crystal  space group  system  theory  remark  site-projected net spin of p character (PAW sphere) [electrons]
HfZrO4  Pc  Al on Hf's site next to Al on Zr's site, polar orthorhombic phase, Hf and Zr in alternate (001) planes, charge -1, spin 1/2, about C1 symmetry, nucleus: O with 2 Hf at 2.00 to 2.19 Å and 1 Zr at 2.14 Å, 2.69 Å from the atom with the most spin  HSE06  this charge is never the stable one  0.043
m-zirconium oxide  -  Ta–Ga complex (Ta_Zr–Ga_Zr), charge +1, spin 1/2, about C1 symmetry, nucleus: O with 1 Ga at 2.15 Å and 2 Zr at 2.27 to 2.30 Å, with the most spin  HSE06  a lower, rearranged state exists  0.703